Simulation summary

r2SCAN+rVV10 with HSE06 band edges run on F-43m InP(110) on P-3m1 CaZn2As2(10-11), fit 3 finished: VBO (InP relative to CaZn2As2) = -0.864 eV, CBO (InP relative to CaZn2As2) = -0.695 eV
r2SCAN+rVV10 run on La4Ti3O12(0001) [R-3] with an In(101) [I4/mmm] overlayer finished: minimum atom–atom distance between film and substrate = 2.68 angstrom, interface dipole barrier = 1.75 eV
r2SCAN+rVV10 run on LaBO3(101) [Pnma] with a TaSe3(001) [P21/m] overlayer finished: minimum atom–atom distance between film and substrate = 2.94 angstrom, interface dipole barrier = 0.0910 eV
r2SCAN+rVV10 with HSE06 band edges run on Ni(111) on Ga2O3(010) (β-gallia structure) finished: n-type Schottky barrier height = 1.28 eV; vs experimental value: Ni on Ga2O3 (β): Schottky barrier for electrons 1.1 eV (2.8e+17 carriers per cm³, n-type, H3PO4 etched, ideality factor 1.05, I-V and C-V)
r2SCAN+rVV10 run on MgMoO4(110) [C2/m] with an AlInP2(100) [P-4m2] [zincblende (110)] overlayer finished: work of separation = 0.718 J/m², minimum atom–atom distance between film and substrate = 1.79 angstrom, interface dipole barrier = 1.72 eV
r2SCAN+rVV10 with HSE06 band edges run on ZnTe(100) [F-43m]/Ba4Sb2O(001) [I4/mmm] finished: VBO (ZnTe relative to Ba4Sb2O) = -0.457 eV, CBO (ZnTe relative to Ba4Sb2O) = 0.621 eV
r2SCAN+rVV10 run on AuSn4(010) [Ccce] with a Mg(0001) [P63/mmc] overlayer finished: work of separation = 1.11 J/m², minimum atom–atom distance between film and substrate = 2.60 angstrom, work function of Mg minus that of AuSn4 = -0.465 eV
r2SCAN+rVV10 run on La2GeI2(0001) [R-3m] with a Zn(0001) [P63/mmc] overlayer (remark: this method failed a lab check: work of separation) finished: work of separation = 0.313 J/m²